Calculated properties

Q: What does PET-OMat-S+D3(BJ) (machine-learned potential) give for LiNbO₂ (lithium niobite) (P6₃/mmc, no. 194) (-1% (101̄0) biaxial strain)?
A: The elastic strain energy is 2.297 meV atom⁻¹ and the mean biaxial stress (tension positive) is -3.862 GPa.

Task: estimate the GGA-PBEsol result for SrCuGe₂Si (I4mm, no. 107).
Answer: formation energy -0.38 eV atom⁻¹

Q: What does r2SCAN+SOC give for Y₂Ir₂Cu (Immm, no. 71) (-4.5% uniaxial strain parallel to [010])?
A: The mean atomic volume is 19.3 A^3/atom.

In experiments on unstrained PbTiO3 (tetragonal, P4mm), the highest zone-centre phonon is 794 cm⁻¹ (single crystal, A1(LO3) mode, Raman).
Q: What does GGA-PBEsol give for tetragonal perovskite PTO (+2% (100) biaxial strain) (remark: without LO-TO splitting)?
A: The top zone-centre optical mode is 703 1/cm.

Q: What does HSE06 hybrid DFT give for AgSn2Te3 (Immm) (+3% uniaxial strain along [010], other dimensions held)?
A: The calculated energy band gap is 0.00 eV.

Q: What does HISS give for BiSb₃S₆ (Cm, no. 8) (pressurized to 0.5 GPa)?
A: The calculated minimum vertical band gap is 1.203 eV.

Q: What does MS-PBEl give for Pt₉Cd₂In (P3̄m1, no. 164)?
A: The D(E) averaged from about 0.4 eV below to about 0.4 eV above E_F is 0.770 states/eV per atom and the E_mix (ref. Pt₃In and Pt₃Cd, both Pm3̄m) is 1.194 meV atom⁻¹.

Task: estimate the TPSS result for Ga4AlNSb4 (R3m).
Answer: D(E) averaged from about 0.2 eV below to about 0.2 eV above E_F 0.135 states/eV per atom